Simulation summary

At the DFT-PBEsol level, Sc4SnGeS2 (space group P2/c) ((2+2) SL) shows a mean distance from Ge to its 6 nearest neighbours of 2.784 Å and a mean distance from Sn to its 6 nearest neighbours of 2.879 Å.